Simulation summary

| formula | system | method | net spin magnetisation per cell [Bohr magnetons] | maximum site-projected spin moment [Bohr magnetons] |
|---|---|---|---|---|
| tetragonal LiBO2 | Zn substitutional on B, 25% Zn substitution | DFT (r2SCAN) | 1 | 0.111 |